Simulation summary

With PET-OMat-S (machine-learned potential), we obtain for WMoO6 (P4mm) (remark: without LO-TO splitting) a maximum zone-center phonon frequency (no LO-TO splitting) of 963 cm^-1.